Compound	Space group	Functional	Heat of formation [eV/atom]
SrBiSe₂F	Pmn2₁, No. 31	r²SCAN+rVV10	-2.0